{"formula": "Ti7RhAl4C4", "sg": "Aem2", "case": "far pair", "xc": "HSE06", "density of states within about 0.4 eV of the Fermi energy [states/eV per atom]": 0.387}
{"formula": "In3Pd12Sn", "sg": "P4/mmm, no. 123", "case": "point defect Vac_In× (site 1 of 2), 32-site supercell", "xc": "r2SCAN+SOC", "density of states within about 0.4 eV of the Fermi energy [states/eV per atom]": 0.748}
{"formula": "CsO6Te2", "sg": "Fd-3m, no. 227", "xc": "r2SCAN+D3(BJ)-ATM", "density of states within about 0.4 eV of the Fermi energy [states/eV per atom]": 0.056}
{"formula": "Au2Ag7", "sg": "P-31m", "case": "Ni substituting for Au, 16.7% Ni", "xc": "HSE06", "remark": "doubtful", "density of states within about 0.4 eV of the Fermi energy [states/eV per atom]": 0.235}
{"formula": "La4Pt2AuPb", "sg": "Pmm2", "xc": "HSE12s", "density of states within about 0.4 eV of the Fermi energy [states/eV per atom]": 0.657}
{"formula": "ZrTi4NbN6", "sg": "P3m1", "xc": "optB88-vdW", "density of states within about 0.4 eV of the Fermi energy [states/eV per atom]": 0.429}
{"formula": "CrTa3", "sg": "P4/mmm, no. 123", "xc": "r²SCAN", "density of states within about 0.4 eV of the Fermi energy [states/eV per atom]": 1.119}
{"formula": "L12 Pt3Sn", "sg": "Pm-3m", "xc": "HSE03", "density of states within about 0.4 eV of the Fermi energy [states/eV per atom]": 0.265}